Simulation summary

| Formula | Symmetry | Theory | Calculated band gap [eV] |
|---|---|---|---|
| Sr8AgCu15O16 | C2/m | DFT-HSE06 | 3.2 |